{"formula": "RhAl", "sg": "#221", "case": "tungsten diffusing by the vacancy mechanism, substitutional on the Rh site, paired with V_Rh", "xc": "optB86b-vdW on r2SCAN geometries", "remark": "not checked against measurements; activation energies built on it missed their lab check", "migration barrier (in all three dimensions) [eV]": 3.58, "top of the highest hop in which the guest moves (above the lowest guest-vacancy pair) [eV]": 3.58}
{"formula": "pristine TiN(100)", "case": "ordered monolayer of the thiol C11H25NS (R-SH → RS* + ½ H2, R = 11-aminoundecyl)", "xc": "rev-vdW-DF2", "remark": "not checked against measurements; a small difference, which magnifies errors", "reaction energy per added molecule (on going from 3.20 to 3.74 per nm², negative if favourable) [eV]": -1.6, "reaction energy per added molecule (on going from 3.74 to 4.48 per nm², negative if favourable) [eV]": -2.5}